Simulation summary

KYSe2O6 (Pnma, No. 62)
functional: r2SCAN
total magnetic moment per atom: 0.0 μB/atom

Cr3Si-type PtV3
functional: OFR2
total magnetic moment per atom: 0.0 μB/atom

beta-TiLi2O3
functional: HSE06
total magnetic moment per atom: 0.0 μB/atom

OsWB2 (Amm2, No. 38)
functional: r2SCAN
total magnetic moment per atom: 0.0 μB/atom

CrCd3O6 (P-1, No. 2)
functional: r2SCAN+rVV10
total magnetic moment per atom: 0.0 μB/atom

Mn4Fe2Ga3 (C2/m)
functional: r2SCAN
remark: the magnetic order is undecided
total magnetic moment per atom: 0.6 μB/atom

ZnCa3O4 (Cm, No. 8)
functional: r2SCAN
total magnetic moment per atom: 0.0 μB/atom

Sn2CaAs2 (R-3m, No. 166)
functional: vdW-DF-cx
total magnetic moment per atom: 0.0 μB/atom

SrTiV3O10 (P-1)
functional: r2SCAN+U
remark: the magnetic order is undecided
total magnetic moment per atom: 0.1 μB/atom

Nd2O2S (P-3m1, No. 164)
functional: HSE06
remark: 4f moments left out
total magnetic moment per atom: 0.0 μB/atom

AgCaBa (P2_1/c, No. 14)
functional: r2SCAN
total magnetic moment per atom: 0.0 μB/atom

NiMn3P2 (Pmc2_1, No. 26)
functional: r2SCAN
total magnetic moment per atom: 0.8 μB/atom